First-principles data

orthorhombic K<sub>2</sub>PtS<sub>2</sub> (No. 36) was studied in GGA-PBEsol (remark: without LO-TO splitting), where its highest zone-center phonon equals 352 cm⁻¹.

Sc2InAlN4 (P4mm) (+2.25% biaxial strain in the (001) plane) was studied in PET-OMat-S (machine-learned potential), where its volume equals 11.6 Å³ per atom.

ScZn3InO6 (R3m) was studied in r²SCAN, where its hole mass (harmonic mean over directions) equals 1.282 m_e.

Within GGA-PBEsol, tetragonal Cs<sub>2</sub>SrH<sub>4</sub> (No. 139) is found to have an electron effective mass of 0.68 electron masses.

Within HSE, rhombohedral BaPdInGa (No. 160) is found to have an elastic constant C13 of 29.55 GPa, an elastic constant C33 of 62.36 GPa, an elastic constant C44 of 17.82 GPa, a Poisson's ratio (Hill average) of 0.312, a longitudinal speed of sound in a polycrystal of 3.407 km/s and a transverse speed of sound in a polycrystal of 1.781 km/s.

Within GGA-PBEsol, Nb2Pb (I4/mmm) is found to have a lowest optical phonon at the zone centre (negative if imaginary) of 137.5 cm⁻¹.

orthorhombic ZrInSn (No. 63) was studied in GGA-PBEsol, where its bulk modulus equals 94 GPa.

Within r²SCAN, hexagonal CaScS<sub>2</sub> (No. 194) is found to have a formation energy of -2.22 eV per atom.

Within HSE, trigonal In<sub>2</sub>Ga<sub>2</sub>PAs<sub>3</sub> (No. 156) (external pressure of 6 GPa) is found to have a change in volume of -7.438 %.

tetragonal MgHgZn<sub>2</sub>Te<sub>4</sub> (No. 115) was studied in SevenNet-l3i5 (machine-learned potential), where its elastic constant C44 equals 22.29 GPa, its Poisson's ratio (Hill average) equals 0.324, its longitudinal speed of sound in a polycrystal equals 3.284 km/s, its transverse speed of sound in a polycrystal equals 1.677 km/s and its elastic Debye temperature equals 175.1 K.

hexagonal Hf<sub>2</sub>TiN (No. 194) was studied in GGA-PBEsol, where its volume equals 15.8 Å³ per atom.

trigonal Sr<sub>2</sub>CN<sub>2</sub>F<sub>2</sub> (No. 164) was studied in HSE (remark: without LO-TO splitting), where its highest zone-center phonon equals 2152 cm⁻¹.

trigonal Cd<sub>4</sub>Hg<sub>2</sub>SSe<sub>5</sub> (No. 156) was studied in r²SCAN, where its lattice constant a equals 4.320 Å, its lattice constant c equals 21.16 Å, its density equals 6.204 g/cm³ and its mean distance to the nearest neighbour equals 2.636 Å.

LiLaSn2O6 (R3) was studied in GGA-PBEsol, where its elastic constant C13 equals 88.06 GPa, its elastic constant C33 equals 204.9 GPa, its elastic constant C44 equals 64.10 GPa, its Poisson's ratio (Hill average) equals 0.293, its longitudinal speed of sound in a polycrystal equals 5.862 km/s and its transverse speed of sound in a polycrystal equals 3.169 km/s.

Within GGA-PBEsol, orthorhombic barium titanate (No. 20) is found to have a calculated smallest direct gap of 2.037 eV. Experiment gives BaTiO3 (tetragonal, P4mm) a smallest direct gap of 3.13 eV (single crystal, 298 K, from k^2 extrapolation, optical absorption edge).

Within EAM (force field), hexagonal Ti<sub>4</sub>CuAl<sub>5</sub> (No. 187) is found to have an elastic constant C44 of 18.60 GPa, a Poisson's ratio (Hill average) of 0.338, a longitudinal speed of sound in a polycrystal of 5.341 km/s, a transverse speed of sound in a polycrystal of 2.642 km/s and an elastic Debye temperature of 343.9 K.